Calculated properties

Crystal  Symmetry  Case  Functional  Remark  Result
MgCd2S3  Cmc2_1  (100) facet, 6.1 Å film  WC  -  electron affinity (EA) 3.52 eV
Hf3Ti4C7  R-3m  tantalum dopant on a hafnium site (site 2 of 2), 16.7% Ta  BEEF-vdW  -  DOS within ~0.4 eV of EF 0.185 states/eV per atom
PbCdSnS3  P3m1  -  PBEsol+D3  doubtful: it includes the strain energy of another functional's geometry  formation energy per atom -0.66 eV per atom
RuSeTe  P2_13  (001) facet, 12.3 Å film  MS0  doubtful: it includes the strain energy of another functional's geometry  surface energy σ 0.98 J m-2